r²SCAN+rVV10 gives tetragonal BeGeAs2 in I-42d an energy of the cheapest swap of two unlike atoms of 0.84 eV. DFT (r2SCAN) gives a (021)-oriented orthorhombic Sc3Co surface in Cmcm (no spin) a surface energy of 1.21 J/m².